Q: What does transition-state theory on HSE06-D3(BJ)//r2SCAN+rVV10 give for the reaction O-H* + MoCl5 → O-MoCl4* + HCl at a full inhibitor layer of aniline (bound by aniline + OH* → C6H6N* + H2O; 2.7 per nm²) on amorphous TiO2 with 4.1×10¹⁴ OH/cm² (lateral cell area 1.46 nm², under 10 Pa of gas) (remark: not checked against measurements; from a constrained structure, not a true saddle; its electronic state is in doubt; one patch of a glass that a learned potential made; the products lie above the transition state; with estimated vibrations)?
A: The log10 of the net rate per site in s⁻¹ at 250 °C, ignoring competing reactions is 3.9, the log10 of the net rate per site in s⁻¹ at 400 °C, ignoring competing reactions is 3.6 and the log10 of the net rate per site in s⁻¹ at 550 °C, ignoring competing reactions is 2.8.

Q: What does scalar-relativistic r2SCAN give for the isolated neutral Be–Kr diatomic system (energies in the center-of-mass system, collision at zero impact parameter, lowest state found) (remark: not checked against measurements)?
A: The minimum internuclear distance at a collision energy of 1 eV is 2.221 Å, the minimum internuclear distance at a collision energy of 3 eV is 1.753 Å, the minimum internuclear distance at a collision energy of 10 eV is 1.374 Å, the minimum internuclear distance at a collision energy of 30 eV is 1.085 Å, the minimum internuclear distance at a collision energy of 100 eV is 0.772 Å and the minimum internuclear distance at a collision energy of 300 eV is 0.532 Å.

Task: estimate the PBEsol result for the band of the rock of CH3 bonded to Si (mixed with the rock of CH3 bonded to Al and Si; the 2nd highest in wavenumber of 3 such; 2 modes per cell) at the reacting site after the step SiMe3(NMe2) → SiMe3* + NMe2* on bare AlN(10-10) (supercell cross-section 0.9 nm²) (remark: not checked against measurements; the product may have lower forms).
Answer: per-cell infrared absorption intensity for light polarized normal to the surface 0.3 km/mol

Q: What does HSE06-D3//r2SCAN+rVV10 give for HfCl4 on clean amorphous InGaZnO4 (molecular adsorption, coverage 0.86 nm⁻²) (remark: not checked against measurements; one small patch, and a learned potential made the glass)?
A: The E_ads (negative for stable adsorption) is -3.87 eV.

Task: estimate the LC-ωPBE-D3(BJ)/SMD//B3LYP-D4 result for the aqueous cleavage of the Si-H bond of Si(OSiH3)3-H (a cluster model of silicon's native oxide) by NH2O⁻ (3 further explicit waters, etchant at 1 mol/L, associative path) (remark: this method missed its lab check).
Answer: effective activation Gibbs energy at 25 °C (maximum rise above the lowest preceding minimum, reactants included) 50.2 kJ/mol and decadic logarithm of the Eyring–Polanyi rate per bond in s⁻¹ at 25 °C with etchant at 1 mol dm⁻³ 4.0

Task: estimate the harmonic transition-state theory on optB88-vdW//rev-vdW-DF2 result for the elementary step CoH(PF2)(PF3)* → CoH(PF2)* + PF3* on CoAl(110) with mixed Al/Co termination (remark: the same calculation in rev-vdW-DF2 missed its lab check on barriers; an earlier saddle may be higher).
Answer: log10 of the rate constant of the forward reaction in s⁻¹ at 200 °C 5.0, log10 of the rate constant of the forward reaction in s⁻¹ at 300 °C 6.3, log10 of the rate constant of the forward reaction in s⁻¹ at 400 °C 7.2 and log10 of the backward rate constant in site⁻¹ s⁻¹ at 300 °C and unit coverages 6.0

Q: What does PBEsol give for the step along [011] on the (100) surface of TiN (space group Fm-3m) (unreconstructed, one layer high, from the vicinal (7 -1 1) surface with terraces 10.4 Å wide, lowest-energy edge termination in PBEsol at midway chemical potentials, whose least coordinated atom is N with 3 neighbours, with 0.5 more N atoms per period than the crystal and its terraces would have, mean over the N atoms with 5 neighbours within 2.53 Å)?
A: The outward displacement from the bulk position normal to the vicinal surface is 0.02 Å and the average change from bulk in the lengths of bonds to neighboring atoms is 0.1 %.

Task: estimate the harmonic transition-state theory on r2SCAN+rVV10//rev-vdW-DF2 result for the decomposition SiH2F* → SiH2* + F* over Si-terminated PtSi(011), indexed with b < a < c (remark: the same calculation in rev-vdW-DF2 missed its lab check on barriers).
Answer: log10 of the rate constant of the forward reaction in s⁻¹ at 200 °C 5.5, log10 of the rate constant of the forward reaction in s⁻¹ at 300 °C 6.6, log10 of the rate constant of the forward reaction in s⁻¹ at 400 °C 7.4 and log10 of the backward rate constant in site⁻¹ s⁻¹ at 300 °C and unit coverages 2.9

Task: estimate the r2SCAN+rVV10//rev-vdW-DF2 result for Ru–ligand bond scission in Ru(CH3C(O)CC(CH3)O)* forming Ru* and CH3C(O)CC(CH3)O* on RuAl(100) with Al termination (remark: this method puts whole depositions too far uphill).
Answer: energy of reaction with all species adsorbed separately -0.30 eV

Q: What does r2SCAN-D4//ωB97X-D3(BJ) give for gaseous COBr2 (name: carbonyl bromide) (remark: not checked against measurements)?
A: The first adiabatic ionization energy (cation fragmented but still loosely held together) is 10.68 eV, the electron affinity (vertical) is 0.32 eV, the electron affinity E(optimized neutral) − E(optimized anion) is 2.00 eV and the vertical photodetachment energy of the anion is 3.72 eV.

Q: What does RPBE//r2SCAN+rVV10 give for the reaction Hf(acac)* + F* + Hacac(g) → Hf(acac)2* + HF(g) at the added Hf atom (originally bonded to 6 F) on HfF4(100) carrying one additional HfF4 formula unit (1.52 nm^2 surface supercell) (remark: not checked against measurements)?
A: The reaction energy of the ligand's uptake is 0.38 eV.

Q: What does r2SCAN ΔSCF on r2SCAN+rVV10 geometries give for a W atom (bonded to 4 N) of gaseous bis(tert-butylimido)bis(dimethylamido)tungsten (W(NtBu)2(NMe2)2) (isolated-molecule calculation) (remark: its lab check passed, but lacked some of these elements; less sure for a transition metal in a compound)?
A: The EB(W 4f7/2) − EB(W 4f7/2 of W bonded to 6 F in gas-phase WF6) is -7.73 eV, the initial-state contribution to the W 4f7/2 core-level shift relative to W bonded to 6 F in gas-phase WF6 is -6.30 eV and the final-state contribution to the W 4f7/2 core-level shift relative to W bonded to 6 F in gas-phase WF6 is -1.43 eV.

Task: estimate the r²SCAN result for nitrogen incorporated in place of oxygen in an amorphous oxide of In, Ga and Zn in the atomic ratio 4:2:3 (charge -1, as a nitride ion, with N bonded to In at 2.09 Å, In at 2.10 Å, In at 2.14 Å, Zn at 2.23 Å) (remark: a learned potential made the glass).
Answer: ω_max of the defect (harmonic, host fixed) 617 cm-1 and q_Bader of that N -1.50 e

Q: What does harmonic transition-state theory on rev-vdW-DF2 give for the reaction Ta(CH3O)2(NH)* → Ta(CH3O)2* + NH* on N-terminated ε-TaN(10-11) (remark: this method missed its lab check on barriers)?
A: The log10 of the rate constant of the forward reaction in s⁻¹ at 200 °C is 3.0, the log10 of the rate constant of the forward reaction in s⁻¹ at 300 °C is 4.8, the log10 of the rate constant of the forward reaction in s⁻¹ at 400 °C is 6.1 and the log10 of the backward rate constant in site⁻¹ s⁻¹ at 300 °C and unit coverages is 7.7.

Task: estimate the HSE06 on r2SCAN geometries result for an O atom (bonded to 1 In and 3 Zn; 3.57 Å from the defect) at an O vacancy (charge 0; the missing O was bonded to 2 In and 2 Zn; nearest metals In at 1.4 Å, Zn at 2.2 Å, Zn at 2.6 Å, Zn at 2.6 Å and In at 2.7 Å) in amorphous In-Ga-Zn-O (In:Ga:Zn = 5:1:6) (remark: such values missed their lab check; a learned potential made the glass).
Answer: nuclear quadrupole coupling constant C_Q of ¹⁷O -2.71 MHz

Q: What does r2SCAN-D4//ωB97X-D3(BJ) give for the gas-phase dissociative ionization e⁻ + SeEtF → SeEt + F⁺ + 2 e⁻ (remark: not checked against measurements)?
A: The minimum energy thermochemically required for the reaction at 0 K is 21.00 eV.